DFT results

According to HSE06, YRbFr2Cl6 in Fm-3m has a calculated band gap of 6.2 eV. According to HSE06, CeCl2F4 in P2/m has a calculated band gap of 0.5 eV.